FeSb₂(010) in Pnnm, orthorhombic, 12.9 Å thick film by DFT (PBEsol) (remark: doubtful) → WF 4.69 eV